First-principles data

Compound, Case, Theory, Remark, Result
(0001) twin boundary of WC-structured TaN, -, RPBE, not checked against measurements; may not be converged, work of separation 6.40 J/m²
the Σ73 (981)[-111] symmetric tilt grain boundary in bcc W, -, PBEsol, not checked against measurements, work of separation 5.50 J/m²
"CSL Σ3 asymmetric tilt grain boundary (441)/(225), common axis [1-10], in fcc aluminum", -, r²SCAN, not checked against measurements, work of separation 1.92 J/m²
the Σ75 (7-51)[11-2] symmetric tilt grain boundary in fluorite CoSi2, -, r²SCAN, not checked against measurements; may include another fault beside the boundary; a lower structure may exist; may depend on the cell's size, work of separation 2.85 J/m²
the C54 TiSi2(001) / 6.8 B atoms per nm² / C54 TiSi2(001) junction, "listed from the bottom up, close-packed rows parallel, with a the shortest axis and c the longest", RPBE, the same calculation in r2SCAN missed its lab check; an idealized interface; the parted faces rebuild; a lower structure may exist, work of separation (at the weakest cut) 2.75 J/m²
the Σ83 (119)[1-10] symmetric tilt grain boundary in rock-salt TiC, -, r²SCAN, not checked against measurements; a lower structure may exist, work of separation 2.34 J/m²
the (-401) twin boundary in β-Ga2O3, -, HSE06, not checked against measurements, work of separation 0.89 J/m²
Σ29 (423)[11-2] symmetric tilt grain boundary in rock-salt TiN, -, PBEsol, not checked against measurements, work of separation 3.40 J/m²
Σ55 (9-52)[11-2] symmetric tilt grain boundary in bcc Nb, -, PBEsol, not checked against measurements, work of separation 3.80 J/m²
Σ3 (55-4)/(-1-18) ATGB with a [1-10] tilt axis in bcc-Mo, -, RPBE, not checked against measurements, work of separation 4.78 J/m²
(011) twin boundary in the monoclinic phase of HfO2, -, PBEsol, not checked against measurements; the cut leaves faces that lie above the crystal's plain ones; may depend on the cell's size, work of separation 2.86 J/m²
Σ15 (5-12)[11-2] symmetric tilt grain boundary in diamond-cubic C, -, r²SCAN, not checked against measurements; a lower structure may exist, work of separation 6.02 J/m²
Σ41 (910)[001] symmetric tilt grain boundary in fcc Rh, -, RPBE, not checked against measurements, work of separation 3.12 J/m²
bcc Ta Σ11[1-10](113) symmetric tilt GB, -, r²SCAN, not checked against measurements, work of separation 4.50 J/m²
Σ11 (113)[1-10] symmetric tilt grain boundary in rock-salt MgO, -, PBEsol, not checked against measurements, work of separation 1.60 J/m²
Σ13 (320)[001] symmetric tilt grain boundary in diamond-cubic Ge, -, HSE06, not checked against measurements, work of separation 1.74 J/m²
fcc Cu(111) junction with an B areal density of 3 × 10¹⁸ m⁻² between the two Cu leads, "stack given from the bottom upwards, close-packed rows parallel, two leads in alignment", r²SCAN, this method missed its lab check; an idealized interface, work of separation (at the weakest cut) 3.02 J/m²
the Σ37 (743)[-111] symmetric tilt grain boundary in CsCl-type RuAl, -, r²SCAN, not checked against measurements; may depend on the cell's size, work of separation 4.13 J/m²
Σ35 (513)[11-2] symmetric tilt grain boundary in CsCl-type IrAl, -, PBEsol, not checked against measurements, work of separation 3.37 J/m²
Σ99 [1-10](771) symmetrical tilt boundary of an FCC Ir bicrystal, -, RPBE, not checked against measurements; the cut leaves faces that lie above the crystal's plain ones, work of separation 4.24 J/m²
hcp Ru(0001) / 3.5 O atoms per nm² / fcc Rh(111) junction, "ordered bottom → top, strained ≤0.3%, close-packed directions in parallel", PBEsol, the same calculation in r2SCAN missed its lab check; an idealized interface; the parted faces rebuild; a lower structure may exist, work of separation (at the weakest cut) 3.61 J/m²
Σ25 (430)[001] symmetric tilt grain boundary in fluorite NiSi2, -, RPBE, not checked against measurements; the work of separation may be too high; may not be converged; the cut leaves faces that lie above the crystal's plain ones; may depend on the cell's size, work of separation 1.39 J/m²
Σ17 (410)[001] symmetric tilt grain boundary in rutile TiO2, -, HSE06, not checked against measurements; may depend on the cell's size, work of separation 0.68 J/m²
interlayer of oxygen (28.6 atoms/nm²) sandwiched between two (001) surfaces of B20-type CoSi, "from bottom to top, no twist between close-packed directions", RPBE, the same calculation in r2SCAN missed its lab check; an idealized interface; the parted faces rebuild; a lower structure may exist, work of separation (at the weakest cut) 0.42 J/m²